First-principles data

## β-Ge3N4 (P63/m), started as P63/m
GGA-PBE results
V/N: 13.0 Å3/atom

## Co3Cu4 (R-3m, No. 166), +2% equibiaxial strain in (0001)
GGA-PBEsol results
strain perpendicular to the (0001) plane: -1.232 %

## MoReS2Se2 (Cm, No. 8)
PBE+D3(BJ) results
cell length a: 12.50 angstrom
b-axis lattice constant: 3.171 angstrom
unit-cell parameter c: 5.555 angstrom
mass per unit volume: 7.694 g/cc
mean NN distance: 2.428 angstrom
lattice angle β of the conventional cell: 98.69 degrees

## silver cobalt oxide (R-3m, No. 166)
GGA-PBEsol results
V/N: 10.4 Å3/atom

## gallium phosphide (P63mc, No. 186), in the unit cell of InP
HSE results
calculated bandgap energy: 0.54 eV
measured: unstrained GaP (F-43m): band gap 2.24 eV (300 K)

## CsKFe4As4 (Cmmm, No. 65)
rSCAN results
calculated bandgap energy: 0.00 eV

## trigonal selenium
r²SCAN+D3(BJ) results
effective mass of electrons: 0.21 m_0

## Al5InN4As2 (Cm, No. 8)
GGA-PBEsol results
heat of formation: -0.59 eV atom⁻¹

## MgLu2Se4 (Fd-3m, No. 227)
GGA-PBE results
heat of formation: -1.65 eV atom⁻¹

## NaGaSe2, atomically thin sheet
GGA-PBEsol results
mean NN distance: 2.661 angstrom
thickness excluding van der Waals radii: 6.286 angstrom
cell length a: 3.628 angstrom
avg. NN distance at the Na site (4 neighbors): 2.913 angstrom

## MnInGaO4 (R3m)
GGA-PBE results
remark: not the ground state
heat of formation: -1.57 eV atom⁻¹

## Pt7PdGeSi7 (Pm, No. 6), [001] axis strained uniaxially by -0.75%
GGA-PBEsol results
calculated bandgap energy: 0.00 eV

## LaLuY2O6 (P3m1, No. 156), -0.75% equibiaxial strain in (0001)
PW91 results
remark: doubtful: it includes the strain energy of another functional's geometry
strain-induced change in total energy: 2.919 meV atom⁻¹

## Al2AsSb (R3m)
PET-MAD-S 1.6 (machine-learned potential) results
lowest optical phonon frequency at Γ (imaginary shown as negative): 61.17 cm⁻¹

## α-cesium lead iodide (Pm-3m, No. 221)
GW (G0W0@LDA) results
calculated bandgap energy: 2.00 eV

## Al2In2BiAs2Sb (Pmm2), -2% uniaxial strain along [010]
GGA-PBE results
cell length a: 4.453 angstrom
b-axis lattice constant: 8.573 angstrom
unit-cell parameter c: 6.319 angstrom
mass per unit volume: 5.261 g/cc
mean NN distance: 2.623 angstrom
shortest Al–neighbor distance in the first coordination shell: 2.535 angstrom